Simulation summary

| Compound | Case | Functional | Remark | C_Q(¹⁷O) [MHz] |
|---|---|---|---|---|
| a-InGaZnO4 obtained at a quenching rate of 270 K ps⁻¹ | O atom (bonded to 2 In and 2 Zn; 3.45 Å from the defect) at interstitial H (charge -1; as H on metal; nearest metals Ga at 1.6 Å, Zn at 2.5 Å, Zn at 2.8 Å, Ga at 3.1 Å and Ga at 3.2 Å) | HSE06 on r2SCAN geometries | such values missed their lab check; a learned potential made the glass; usually not the lowest form at this charge | 2.24 |